Simulation summary

## rutile TiO2 with 6 Hf for Ti in 8 formula units, one quasi-random cell, stress-free, space group Cm, the ideal rutile cell's axes a ≤ b
PBEsol results
remark: not checked against measurements; the cell is polar, so this may be a frozen ferroelectric's response; undoped rutile TiO2 comes out much too soft; includes local shifts around the defects
polarization P from ionic displacements and formal charges: 7.7 μC/cm2

## rutile TiO2 supercell (24 formula units) containing 1 oxygen vacancy and 2 Y substituting for Ti, lowest arrangement found, stress-free, space group P1, the ideal rutile cell's axes a ≤ b
r2SCAN+rVV10 results
remark: not checked against measurements; the rutile cell can't hold a distortion that may lower it; the cell is polar, so this may be a frozen ferroelectric's response; undoped rutile TiO2 comes out much too soft; includes local shifts around the defects
polarization P from ionic displacements and formal charges: 6.7 μC/cm2

## TiO2 in the rutile structure with Dy on 1 of the Ti sites and H on 1 of the interstitial sites in 8 formula units, lowest arrangement found, stress-free, space group P1, the ideal rutile cell's axes a ≤ b
PBEsol results
remark: not checked against measurements; the cell is polar, so this may be a frozen ferroelectric's response; undoped rutile TiO2 comes out much too soft; includes local shifts around the defects
polarization P from ionic displacements and formal charges: 17.6 μC/cm2

## TiO2 in the rutile structure with Al on 1 of the Ti sites and H on 1 of the interstitial sites in 8 formula units, lowest arrangement found, (110) film clamped to the lattice of IrO2, space group P1, the ideal rutile cell's axes a ≤ b
PBEsol results
remark: not checked against measurements; the cell is polar, so this may be a frozen ferroelectric's response; undoped rutile TiO2 comes out much too soft; includes local shifts around the defects
polarization P from ionic displacements and formal charges: 37.1 μC/cm2